Calculated properties

We ran r2SCAN on Cu at the Σ3 (112)[1-10] symmetric tilt grain boundary in fcc Rh (substituting for Rh 3.6 Å from the boundary plane, one solute atom per 0.71 nm²) (remark: this method missed its lab check) and found that its segregation energy relative to a substitutional site in bulk Rh (negative = favorable segregation) is -0.13 eV.